α-cristobalite SiO2(101) with 4.9 single silanols per nm², reaction O-Si(nPr)(OMe)2* + H2O → O-Si(OH)(OMe)2* + C3H8 (co-reactant's ligand exchange; following O-H* + Si(nPr)(OMe)3 → O-Si(nPr)(OMe)2* + MeOH; the grafted Si is bonded to one O of the surface), 1.63 nm² cell
functional: HSE06-D3(BJ)//r²SCAN+rVV10
remark: r2SCAN+rVV10 missed its lab check on barriers; a higher saddle may lie on the way
surface reaction barrier from the adsorbed reactant, E_act: 2.44 eV
transition-state energy relative to the separated reactants: 1.84 eV
reverse activation energy from the adsorbed products: 3.12 eV